MgZnSbN₃ (space group No. 8), 2/2 SL
functional: HSE
computed band gap: 2.08 eV